Simulation summary

CdZn2SeTe2 (Cm, no. 8)
functional: PBEsol
lowest q = 0 optical phonon frequency ν_opt (minus sign if imaginary): 42.07 1/cm

AgInTe2 (R3m)
functional: MACE-MPA-0 (machine-learned potential)
lowest q = 0 optical phonon frequency ν_opt (minus sign if imaginary): 23.50 1/cm

zinc-blende InP (F-43m), -3% biaxial strain in the (001) plane
functional: LDA
lowest q = 0 optical phonon frequency ν_opt (minus sign if imaginary): 313.8 1/cm

CdZnTe2 (R3m), -3.6% biaxial strain in the (0001) plane, other dimensions held
functional: PET-OMat-S (machine-learned potential)
lowest q = 0 optical phonon frequency ν_opt (minus sign if imaginary): 29.52 1/cm

InAl5P6 (P3m1, no. 156)
functional: GFN1-xTB (tight binding)
lowest q = 0 optical phonon frequency ν_opt (minus sign if imaginary): 40.07 1/cm

Sb2Se2Te (R-3m, no. 166), +2% biaxial strain in the (0001) plane, other dimensions held
functional: PBE+D3(BJ)
lowest q = 0 optical phonon frequency ν_opt (minus sign if imaginary): 55.08 1/cm

Ge5HfN8 (I-4)
functional: PBEsol
remark: doubtful
lowest q = 0 optical phonon frequency ν_opt (minus sign if imaginary): 31.64 1/cm

Zn2PI (P-6m2, no. 187), at 0.5 GPa
functional: rVV10
lowest q = 0 optical phonon frequency ν_opt (minus sign if imaginary): -34.35 1/cm

TiPdTe2S2 (P2/m, no. 10)
functional: PET-OMat-S (machine-learned potential)
lowest q = 0 optical phonon frequency ν_opt (minus sign if imaginary): -70.04 1/cm

Sc3Al2GaN6 (C2/m, no. 12)
functional: PBEsol
lowest q = 0 optical phonon frequency ν_opt (minus sign if imaginary): 82.92 1/cm

PtPdGeSi (P21/m)
functional: MACE-MPA-0 (machine-learned potential)
lowest q = 0 optical phonon frequency ν_opt (minus sign if imaginary): 59.22 1/cm

ordered Si0.5Ge0.5 (P-6m2, no. 187)
functional: PBE
lowest q = 0 optical phonon frequency ν_opt (minus sign if imaginary): 51.73 1/cm